First-principles data

compound, case, theory, mean molybdenum-sulfur bond length to the surface before the kick [Å], mean chlorine-molybdenum bond length to the surface before the kick [Å], mean Mo–Cl bond distance within the group prior to the kick [Å], net charge of the group from Bader analysis before the impulse [e], QTAIM charge of the kicked Mo atom prior to the kick [e], mean Bader charge on the bonded Mo neighbors before the kick [e]
single-layer MoS₂ in which S has been replaced by Cl at a density of 2.9 per square nanometre, "recoil ejection of MoCl2 from the surface, outward normal recoil on the MoCl₂ moiety as a whole, bridging ligands shared with neighbours included, surface coordination 4 Mo-S/4 Cl-Mo, Mo 1.90 Å down from the highest atom, 1.40 nm² surface cell, 0 K", DFT-r2SCAN, 2.38, 2.55, 2.62, 0.05, 1.08, 1.10